Simulation summary

| formula | space group | functional | remark | m$_h$* (harmonic average over directions) [m₀] |
|---|---|---|---|---|
| tetragonal Zn$_3$Mg$_2$S$_4$Se | #119 | r2SCAN | - | 0.533 |
| tetragonal ZrRb$_2$Br$_5$I | #107 | TASK | doubtful | 1.188 |
| cubic OsSrNa$_2$O$_6$ | #225 | MN15-L | doubtful | 2.727 |
| tetragonal Al$_5$P$_4$Sb | #82 | MGGAC | - | 0.454 |